r²SCAN+rVV10 gives a wurtzite ZnO(0001) capacitor with short-circuited Ta(110) electrodes (8 cation planes thick, bcc Ta strained to fit the film, single domain, planes counted from the interface that the polarization points away from) (remark: not checked against measurements; an electrode reconstructed; an interface reacted) a mean cation Bader charge in cation plane 1 of 0.43 e, a mean cation Bader charge in cation plane 2 of 1.25 e, a mean cation Bader charge in cation plane 3 of 1.26 e, a mean cation Bader charge in cation plane 4 of 1.26 e, a mean cation Bader charge in cation plane 5 of 1.26 e and a mean cation Bader charge in cation plane 6 of 1.26 e.